Computed values

Within SevenNet-0 (machine-learned potential), CoPt4Ni3 [I4/mmm] is found to have a shear modulus (Hill average) of 75.55 GPa, a Young's modulus (Hill average) of 204.9 GPa, an elastic constant C11 of 288.4 GPa, an elastic constant C12 of 205.1 GPa, an elastic constant C13 of 208.5 GPa and an elastic constant C33 of 321.6 GPa.

CsKAl₂Pb₂ [No. 99] was studied in PET-MAD-S 1.6 (machine-learned potential), where its shear modulus (Hill average) equals 5.36 GPa, its Young's modulus (Hill average) equals 13.34 GPa, its elastic constant C11 equals 42.67 GPa, its elastic constant C12 equals 1.77 GPa, its elastic constant C13 equals 7.99 GPa and its elastic constant C33 equals 4.54 GPa.

Within PET-OMAD-S (machine-learned potential), BaSe [P63/mmc] is found to have a shear modulus (Hill average) of 17.39 GPa, a Young's modulus (Hill average) of 45.08 GPa, an elastic constant C11 of 52.52 GPa, an elastic constant C12 of 30.73 GPa, an elastic constant C13 of 20.17 GPa and an elastic constant C33 of 87.68 GPa.

As₂Te₃ [No. 12] was studied in r2SCAN+D3(BJ) (remark: doubtful: a label or description may not fit the structure that was computed), where its shear modulus (Hill average) equals 20.48 GPa and its Young's modulus (Hill average) equals 51.36 GPa.

Al₂Ga₆P₂Sb₅As [No. 8] was studied in PET-OMAD-S (machine-learned potential), where its shear modulus (Hill average) equals 30.44 GPa, its Young's modulus (Hill average) equals 77.44 GPa, its Poisson's ratio (Hill average) equals 0.272, its Vickers hardness (empirical estimate) equals 4.597 GPa, its longitudinal speed of sound in a polycrystal equals 4.433 km/s and its transverse speed of sound in a polycrystal equals 2.481 km/s.

Au7AgCoSn3 [Imm2] was studied in PET-OMat-S (machine-learned potential), where its shear modulus (Hill average) equals 6.65 GPa, its Young's modulus (Hill average) equals 19.50 GPa, its Poisson's ratio (Hill average) equals 0.466, its longitudinal speed of sound in a polycrystal equals 2.713 km/s, its transverse speed of sound in a polycrystal equals 0.689 km/s and its elastic Debye temperature equals 88.12 K.

Within MEAM (force field), CrCo2Ni9 [P4/mmm] is found to have a shear modulus (Hill average) of 88.03 GPa, a Young's modulus (Hill average) of 229.2 GPa, an elastic constant C11 of 263.9 GPa, an elastic constant C12 of 157.6 GPa, an elastic constant C13 of 157.3 GPa and an elastic constant C33 of 261.4 GPa.

Within MACE-MPA-0 (machine-learned potential), CsKNa₂Te₂ [No. 119] is found to have a shear modulus (Hill average) of 7.42 GPa, a Young's modulus (Hill average) of 19.34 GPa, a highest zone-centre vibration of the computed cell of 178.2 cm⁻¹, an energy relative to the P4mm order of -2.163 meV/atom, a Poisson's ratio (Hill average) of 0.302 and a longitudinal speed of sound in a polycrystal of 2.764 km/s.

Within CHGNet 0.3.0 (machine-learned potential), AlB2-type NbB₂ [No. 191] is found to have a shear modulus (Hill average) of 50.48 GPa, a Young's modulus (Hill average) of 143.1 GPa, an elastic constant C11 of 374.8 GPa, an elastic constant C12 of 275.2 GPa, an elastic constant C13 of 265.3 GPa and an elastic constant C33 of 289.8 GPa. When it is measured, the Young's modulus is 630 GPa.

Within MACE-MPA-0 (machine-learned potential), CuFe₂Si [No. 225] is found to have a shear modulus (Hill average) of 44.44 GPa, a Young's modulus (Hill average) of 123.5 GPa, an elastic constant C11 of 196.9 GPa, an elastic constant C12 of 181.1 GPa, an elastic constant C44 of 113.0 GPa and a Poisson's ratio (Hill average) of 0.390.

Within MACE-MPA-0 (machine-learned potential), Y₃Co₃In [No. 63] is found to have a shear modulus (Hill average) of 33.46 GPa, a Young's modulus (Hill average) of 87.91 GPa, a Poisson's ratio (Hill average) of 0.314, a longitudinal speed of sound in a polycrystal of 4.335 km/s, a transverse speed of sound in a polycrystal of 2.259 km/s and an elastic Debye temperature of 276.3 K.

Within PET-MAD-S 1.6+D3(BJ) (machine-learned potential), CaMgPb₂P₄ [No. 82] is found to have a shear modulus (Hill average) of 15.10 GPa, a Young's modulus (Hill average) of 41.24 GPa, an elastic constant C11 of 71.27 GPa, an elastic constant C12 of 44.70 GPa, an elastic constant C13 of 45.99 GPa and an elastic constant C33 of 52.54 GPa.

Within MACE-MPA-0 (machine-learned potential), Cd3AsCl2Br [Pm] is found to have a shear modulus (Hill average) of 6.37 GPa, a Young's modulus (Hill average) of 16.99 GPa, a Poisson's ratio (Hill average) of 0.334, a longitudinal speed of sound in a polycrystal of 2.598 km/s, a transverse speed of sound in a polycrystal of 1.297 km/s and an elastic Debye temperature of 132.1 K.

LiGaSe₂ [No. 115] was studied in DFT-PBEsol, where its shear modulus (Hill average) equals 17.00 GPa, its Young's modulus (Hill average) equals 44.87 GPa, its elastic constant C11 equals 90.51 GPa, its elastic constant C12 equals 13.10 GPa and its elastic constant C13 equals 28.57 GPa.

InAg₂Sn₄ [No. 12] was studied in PET-OMat-S (machine-learned potential), where its shear modulus (Hill average) equals 6.81 GPa, its Young's modulus (Hill average) equals 19.45 GPa, its Poisson's ratio (Hill average) equals 0.429, its longitudinal speed of sound in a polycrystal equals 2.729 km/s, its transverse speed of sound in a polycrystal equals 0.961 km/s and its elastic Debye temperature equals 109.9 K.

WIr₂Co [No. 40] was studied in SevenNet-0 (machine-learned potential), where its shear modulus (Hill average) equals 83.37 GPa, its Young's modulus (Hill average) equals 228.3 GPa, its Poisson's ratio (Hill average) equals 0.369, its longitudinal speed of sound in a polycrystal equals 4.630 km/s, its transverse speed of sound in a polycrystal equals 2.110 km/s and its elastic Debye temperature equals 294.5 K.

In₄GaB₂P₇ [No. 44] was studied in MACE-MPA-0 (machine-learned potential), where its shear modulus (Hill average) equals 29.18 GPa, its Young's modulus (Hill average) equals 76.87 GPa, its Poisson's ratio (Hill average) equals 0.317, its Vickers hardness (empirical estimate) equals 4.406 GPa, its longitudinal speed of sound in a polycrystal equals 5.013 km/s and its transverse speed of sound in a polycrystal equals 2.593 km/s.

Co₃RuPtNi₃ [No. 69] was studied in MACE-MPA-0 (machine-learned potential), where its shear modulus (Hill average) equals 109.2 GPa, its Young's modulus (Hill average) equals 279.9 GPa, its Poisson's ratio (Hill average) equals 0.281, its longitudinal speed of sound in a polycrystal equals 5.670 km/s, its transverse speed of sound in a polycrystal equals 3.127 km/s and its elastic Debye temperature equals 452.4 K.

Bi₆O₈Se [No. 148] was studied in MACE-MPA-0 (machine-learned potential), where its shear modulus (Hill average) equals 17.78 GPa, its Young's modulus (Hill average) equals 43.46 GPa, its elastic constant C11 equals 66.66 GPa, its elastic constant C12 equals 15.60 GPa, its elastic constant C13 equals 11.90 GPa and its elastic constant C33 equals 34.70 GPa.

BaYPb [No. 139] was studied in PET-MAD-S 1.6 (machine-learned potential), where its shear modulus (Hill average) equals 20.40 GPa, its Young's modulus (Hill average) equals 50.65 GPa, its elastic constant C11 equals 58.80 GPa, its elastic constant C12 equals 26.91 GPa, its elastic constant C13 equals 17.42 GPa and its elastic constant C33 equals 54.14 GPa.

Fe₇Co₅MnNi [No. 99] was studied in PET-OMat-S (machine-learned potential), where its shear modulus (Hill average) equals 62.89 GPa, its Young's modulus (Hill average) equals 168.7 GPa, its elastic constant C11 equals 213.2 GPa, its elastic constant C12 equals 160.4 GPa, its elastic constant C13 equals 160.3 GPa and its elastic constant C33 equals 202.6 GPa.

LaIrGa₂ [No. 63] was studied in PET-OMat-S (machine-learned potential), where its shear modulus (Hill average) equals 18.16 GPa, its Young's modulus (Hill average) equals 50.97 GPa, its Poisson's ratio (Hill average) equals 0.403, its longitudinal speed of sound in a polycrystal equals 3.488 km/s, its transverse speed of sound in a polycrystal equals 1.405 km/s and its elastic Debye temperature equals 171.1 K.

Within PET-OMat-S (machine-learned potential), Ba₂CuAs₂ [No. 36] is found to have a shear modulus (Hill average) of 15.08 GPa, a Young's modulus (Hill average) of 39.34 GPa, a Poisson's ratio (Hill average) of 0.305, a longitudinal speed of sound in a polycrystal of 3.261 km/s, a transverse speed of sound in a polycrystal of 1.729 km/s and an elastic Debye temperature of 180.9 K.

HgSiSbAs [No. 24] was studied in PET-MAD-S 1.6 (machine-learned potential), where its shear modulus (Hill average) equals 27.19 GPa, its Young's modulus (Hill average) equals 70.50 GPa, its Poisson's ratio (Hill average) equals 0.296, its longitudinal speed of sound in a polycrystal equals 3.803 km/s, its transverse speed of sound in a polycrystal equals 2.046 km/s and its elastic Debye temperature equals 226.2 K.

Within Stillinger-Weber (force field), CdHg₄Te₅ [No. 82] is found to have a shear modulus (Hill average) of 15.43 GPa, a Young's modulus (Hill average) of 41.28 GPa, an elastic constant C11 of 60.36 GPa, an elastic constant C12 of 32.11 GPa, an elastic constant C13 of 34.63 GPa and an elastic constant C33 of 57.82 GPa. Experiment gives Hg0.8Cd0.2Te (alloy, F-43m) a Young's modulus of 48.1 GPa (single crystal, (111) face, Bridgman-grown).

Within optPBE-vdW, ZnAlNSe [No. 160] is found to have a shear modulus (Hill average) of 48.13 GPa, a Young's modulus (Hill average) of 124.2 GPa, an elastic constant C11 of 175.6 GPa, an elastic constant C12 of 57.15 GPa, an elastic constant C13 of 52.67 GPa and an elastic constant C33 of 217.0 GPa.

Cd3Al2Se6 [R3] was studied in MACE-MPA-0 (machine-learned potential), where its shear modulus (Hill average) equals 14.38 GPa, its Young's modulus (Hill average) equals 37.33 GPa, its elastic constant C11 equals 46.93 GPa, its elastic constant C12 equals 20.77 GPa, its elastic constant C13 equals 19.24 GPa and its elastic constant C33 equals 67.77 GPa.

PdNi₅ [No. 189] (cell parameters taken from MnNi₅) was studied in PET-OMat-S (machine-learned potential), where its shear modulus (Hill average) equals 76.45 GPa, its Young's modulus (Hill average) equals 207.2 GPa, its elastic constant C11 equals 355.5 GPa, its elastic constant C12 equals 193.5 GPa, its elastic constant C13 equals 163.4 GPa and its elastic constant C33 equals 393.9 GPa.

SrPtTeO₆ [No. 149] was studied in SevenNet-l3i5 (machine-learned potential), where its shear modulus (Hill average) equals 38.28 GPa, its Young's modulus (Hill average) equals 101.2 GPa, its elastic constant C11 equals 180.5 GPa, its elastic constant C12 equals 102.6 GPa, its elastic constant C13 equals 56.55 GPa and its elastic constant C33 equals 108.1 GPa.

Within PET-OMat-S (machine-learned potential), VCoGe [P-43m] is found to have a shear modulus (Hill average) of 68.35 GPa, a Young's modulus (Hill average) of 177.6 GPa, a highest zone-centre vibration of the computed cell of 346.6 cm⁻¹, an energy relative to the F-43m order of 239.2 meV/atom, a Poisson's ratio (Hill average) of 0.299 and a longitudinal speed of sound in a polycrystal of 5.867 km/s.

Within Stillinger-Weber (force field), Cd2Hg2SeTe3 [Fmm2] is found to have a shear modulus (Hill average) of 18.53 GPa, a Young's modulus (Hill average) of 48.85 GPa, a Poisson's ratio (Hill average) of 0.318, a longitudinal speed of sound in a polycrystal of 3.151 km/s, a transverse speed of sound in a polycrystal of 1.628 km/s and an elastic Debye temperature of 170.4 K.

Within PET-MAD-S 1.6 (machine-learned potential), HgZn4S3Se2 [I-4m2] is found to have a shear modulus (Hill average) of 27.01 GPa, a Young's modulus (Hill average) of 71.30 GPa, an elastic constant C11 of 109.8 GPa, an elastic constant C12 of 31.95 GPa, an elastic constant C13 of 54.91 GPa and an elastic constant C33 of 91.42 GPa.